DFT results

Ir3NiGa2 [P-3m1] was studied in DFT (r2SCAN), where its DOS within ~0.2 eV of EF equals 0.774 states/eV per atom.
Within DFT (r2SCAN), HfTiAsSb [P63mc] is found to have a cell parameter a of 3.864 angstrom, a cell length c of 13.04 angstrom, a density ρ of 8.333 g cm⁻³ and a mean distance to the closest neighbouring atom of 2.703 angstrom.
Within DFT (LDA), HfNiAgAl [F-43m] (on the lattice of TiNiAgAl) is found to have a total magnetic moment per atom of 0.00 μB/atom.
Co3Ni2Si5 [P4/mmm] was studied in DFT (LDA) (remark: doubtful: it includes the strain energy of another functional's geometry), where its heat of formation equals -0.49 eV per atom.
Within rev-vdW-DF2, O5PdS2 [C2/c] ((010) in-plane biaxial strain of +2.4%, no out-of-plane cell relaxation) is found to have a strain-induced change in total energy of 0.678 meV atom⁻¹ and an avg. in-plane stress (+ = tension) of 0.710 GPa.
Within DFT (LDA), hexagonal tungsten monocarbide (ε_[11-20] = +3%, uniaxial) is found to have a calculated VBM–CBM gap of 0.00 eV. In experiments on unstrained WC (P-6m2), the band gap is 0 eV (a metal, no gap).
NiPt2Ta [I4/mmm] was studied in BEEF-vdW, where its average volume per atom equals 14.9 Å3/atom.
Ge6NbV2 [C222] was studied in DFT (r2SCAN), where its DOS within ~0.2 eV of EF equals 0.518 states/eV per atom.
Within DFT-PBEsol, ordered Sn0.5Si2.5N4 [Pm] is found to have a heat of formation of -0.93 eV per atom.
Ni2GeO4 [Fd-3m] (at 2.5 GPa) was studied in DFT-PBEsol, where its average volume per atom equals 9.7 Å3/atom.
Within LAK, Ca2IrO4 [I4/mmm] is found to have a DOS within ~0.2 eV of EF of 0.513 states/eV per atom.
IrTa2 [I4/mmm] was studied in MS2, where its DOS within ~0.2 eV of EF equals 0.920 states/eV per atom and its mean magnitude of the group velocity on the Fermi surface equals 3.881 10⁵ m/s.